[r2SCAN meta-GGA] non-crystalline In–Ga–Zn oxide with [In]:[Ga]:[Zn] = 4:1:1, O atom (bonded to 1 In and 2 Zn; 3.34 Å from the defect) at an O vacancy (charge +2; the missing O was bonded to 2 In and 1 Ga; nearest metals In at 2.3 Å, Ga at 2.6 Å, In at 2.8 Å, Zn at 3.0 Å and In at 3.8 Å) (remark: such values missed their lab check; a learned potential made the glass): quadrupole coupling C_Q of ¹⁷O = 5.55 MHz, field-gradient asymmetry η = 0.15